Crystal; Symmetry; Case; experiment; Theory; Remark; Result
trigonal SnIn5Au3; P3m1, #156; neutral V_In center (site 4 of 5), 36-atom cell; -; optB88-vdW; -; DOS within ~0.4 eV of E_F 0.366 states/eV per atom
Au4BaAs2; -; (100) slab, about 12 Å thick (on the ordered crystal's own axes), with Hg for the outermost Au; -; rev-vdW-DF2; -; E_vac − E_F 4.46 eV
Ti4Ta4W3; C2/m; -; -; HSE06; doubtful: it includes the strain energy of another functional's geometry; formation energy per atom 0.00 eV atom⁻¹
Zr4PtGa; I422; -; -; PBEsol; -; "elastic constant C33 165.1 GPa; elastic constant C44 43.61 GPa; isotropic Poisson ratio (VRH) 0.404; longitudinal sound speed in the polycrystalline material 4.362 km s⁻¹; polycrystalline shear wave velocity 1.748 km s⁻¹; Debye temperature (elastic) 218.4 K"
9R-BaRuO3; R-3m; N substituting for O (site 1 of 2), 1 in 18; -; MACE-MPA-0 (machine-learned potential); -; ΔE_sub 2.52 eV
monoclinic ordered Hf0.25Zr0.75S1.5Se0.5; P2/m, #10; Te_Se center, 12.5% Te; -; rVV10; -; "theoretical largest energy gap near the Fermi level 0.296 eV; theoretical highest occupied to lowest unoccupied eigenvalue gap 0.296 eV"
(100) perovskite HfSrS3 surface; -; 7.0 Å film; -; PBEsol; -; surface formation energy 0.64 J/m2
(010) orthorhombic Te surface; P2_12_12_1, #19; 8.5 Å film; -; r2SCAN; -; surface formation energy 0.14 J/m2
tetragonal Pd4Pt2Y2B; I4/mmm, #139; neutral V_Pd center, 36-atom cell, from the pure elements; -; PET-MAD-S 1.6 (machine-learned potential); -; E_form 1.46 eV
(10-10) rhombohedral Cu2NiPd surface; R-3m, #166; 6.0 Å film; -; WC; doubtful; E_vac − E_F 4.74 eV
Sr3Cu9Al2; C2/m; Fe substituting for Cu (4-fold site), 1 in 18; -; r2SCAN; -; "lattice constant a 10.85 Å; lattice parameter b 12.58 Å; cell length c 4.138 Å; ⟨d_NN⟩ (dopant site, 4-fold coordination) 2.519 Å; relative change in volume per atom -0.069 %"
rhombohedral ordered In0.5Ga0.5P0.25Sb0.75; R-3m, #166; neutral Ga_Sb center (next to 6 Ga), 32-atom cell; -; r2SCAN; -; DOS within ~0.4 eV of E_F 0.425 states/eV per atom
Ga2AlAsSb2; Pm; -; -; HSE06; -; "theoretical largest energy gap near the Fermi level 0.708 eV; theoretical highest occupied to lowest unoccupied eigenvalue gap 0.708 eV"
(101) tetragonal MoHfN surface; P4/nmm, #129; 8.8 Å film; -; MACE-MPA-0 (machine-learned potential); -; surface formation energy 2.61 J/m2
orthorhombic Ti4MgN5; Immm, #71; neutral N_i center, 50-atom cell; -; PBEsol; -; DOS within ~0.4 eV of E_F 0.291 states/eV per atom
rutile VO2; P42/mnm; -; formation enthalpy = -713 kJ/mol (tetragonal); PBEsol; -; formation energy per atom -2.46 eV atom⁻¹